Calculated properties

With RPBE//r²SCAN+rVV10, we obtain for the reaction AlI2* + F* + SiI4(g) → AlI3* + SiFI3(g) at a top Al atom (originally bonded to 5 F) on a-AlF₃ (1.39 nm² cell) (remark: not checked against measurements; a state may be metastable; one site of one small amorphous model) a reaction energy of the ligand's uptake of 0.64 eV.
With ωB97M-V//r²SCAN+rVV10, we obtain for the reaction AlCl3(CO)* + CO(g) → AlCl3(CO)2* at a top Al atom (originally bonded to 3 O) on bare (0001) surface of α-Al₂O₃ (1.37 nm² cell) (remark: not checked against measurements; a state may be metastable; the last uptake includes an O atom's return to its site) a reaction energy of the ligand's uptake of 0.09 eV.
Calculations on the reaction Hf* + Cl* + HBr(g) → HfBr* + HCl(g) at a top Hf atom (originally bonded to 4 O and 3 Cl) on Cl-terminated m-HfO₂(1̄11) (9.2 Cl nm⁻²) (1.31 nm² cell) with HSE06-D3(BJ)//r²SCAN+rVV10 (remark: not checked against measurements; includes the strain of a crowded layer; may include a rearrangement of the surface) yield a reaction energy of the ligand's uptake of 0.03 eV.